DFT results

DFT-PBEsol gives Ti2Co3Cu3 (Fmmm) (remark: doubtful: the cell and its end members may not have kept one structure) a mixing enthalpy with respect to Pm-3m TiCu3 and Pm-3m TiCo3 of -126.1 meV atom⁻¹.